Formula & Space group & Case & Theory & Result \\
\hline
NbCrN & P4/nmm & - & PBEsol+DMFT & largest long-lived d-shell local moment in the paramagnetic state 0.125 μ_B; largest instantaneous d-shell moment m$_{inst}$ 1.914 μ_B; quasiparticle mass renormalization 1.225 \\
InGa$_3$As$_3$Sb & R3m & neutral indium vacancy defect, 32-atom supercell & r2SCAN meta-GGA & DOS within ~0.4 eV of E$_F$ 0.194 states/eV per atom \\